At the evGW0@r2SCAN level, 3R-MoS2 (R3m) shows a calculated electronic band gap of 1.42 eV.